Calculated properties

Formula, Space group, Theory, Reflectance at a wavelength of 450 nm [%], Reflectance at a wavelength of 550 nm [%], Reflectance at a wavelength of 633 nm [%], Reflectance at a wavelength of 650 nm [%]
Sc6Pd5Au, Cmmm, r2SCAN, 21, 40, 59, 62
GaFeU, "P-62m, hexagonal", r2SCAN, 54, 58, 59, 59